First-principles data

compound, symmetry, method, number of 3p electrons per silicon atom in filled states, normalized first moment of the occupied Si 3p projected density of states about EF [eV]
cubic Re₇Si₆U₄, No. 229, r2SCAN, 2.6, -3.45